DFT results

LAK run on F on O's site in a stack of monoclinic ZrO2(010) between TiN(001) electrodes, 9.8 Å from the electrode's outer plane at interface 1, in the monoclinic ZrO2, at a site bonded to 3 Zr, 9.2×10¹³ per cm² (remark: one site in one model; includes a wider rearrangement of the stack; not checked against measurements) finished: formation energy at the electrode's Fermi level (against F2 molecules and O2 molecules) = 0.46 eV